Calculated properties

According to rev-vdW-DF2, the band of the rock of CH3 bonded to O (2 modes per cell) at the reacting site after the step O-H* + Hf(MeCp)2Me(OMe) → O-Hf(MeCp)Me(OMe)* + MeCpH on α-cristobalite SiO2(101) with 4.9 single silanols per nm² (1.6 nm² cell) (remark: not checked against measurements; the product may have lower forms) has an infrared band strength per cell for out-of-plane polarisation of 3.4 km/mol.

According to rev-vdW-DF2, the band of the rock of GeH3 bonded to Si (mixed with the motion of the slab's own bonds; 2 modes per cell) at the reacting site after the step GeH4(g) → GeH3* + H* (at the two atoms of one dimer (bare Si and bare Si)) on clean, 2×1-reconstructed (001) face of silicon (computational cell 2.4 nm² in area) (remark: not checked against measurements; the product may have lower forms) has an infrared band strength per cell for out-of-plane polarisation of 1.2 km/mol.

According to r2SCAN+rVV10, the band of the symmetric C-H stretch of CH2 bonded to C and N (mixed with the C-H stretch of CH3 bonded to N; one mode per cell) at the reacting site after the step N-Hf(NH2)(NEtMe)2* + NH3 → N-Hf(NH2)2(NEtMe)* + HNEtMe (earlier: Hf(NEtMe)4 binds at N-H and loses NEtMe as HNEtMe, then NH3 replaces the grafted group's NEtMe with NH2, releasing HNEtMe) on β-phase Si<sub>3</sub>N<sub>4</sub> (0001) surface with areal densities of 6.0 NH<sub>2</sub>/nm² and 6.0 NH/nm² (computational cell 1.5 nm² in area) (remark: not checked against measurements; the product may have lower forms) has an infrared band strength per cell for out-of-plane polarisation of 27 km/mol.